ordered Sc0.75In0.25N (space group I4/mmm) by DFT (r2SCAN) => energy relative to the C2/m order with 46% unlike pairs 7.109 meV/atom